We ran r2SCAN meta-GGA on one additional C atom incorporated in an amorphous W4N matrix (in one cell, at the highest saddle of the easiest endless path, with nearby atoms W 2.01, W 2.07, W 2.24, W 2.24, W 2.54 Å away) (remark: a learned potential made the glass) and found that its C imaginary frequency, lowest of 3 modes, frozen-host approximation is 263 1/cm, its median of the three carbon vibration frequencies in the frozen-host approximation is 589 1/cm and its highest of the three C vibrational frequencies with host atoms fixed is 685 1/cm.